First-principles data

Within r2SCAN+rVV10, CsTl$_2$HgCl$_5$ in I4/mcm is found to have a distance between the nearest mercury and chlorine atoms of 2.50 Å, a distance between the nearest thallium and chlorine atoms of 3.08 Å and a distance between the nearest cesium and chlorine atoms of 3.54 Å.